We ran PBE+D3(BJ) on Mo3TaS6Se2 [P3m1] (-1.5% equibiaxial strain in (0001)) and found that its strain along the (0001) plane normal is 0.496 %.
We ran PW91 on Ba2HfReO6 [P4/mmm] and found that its volume is 14.0 Å3/atom.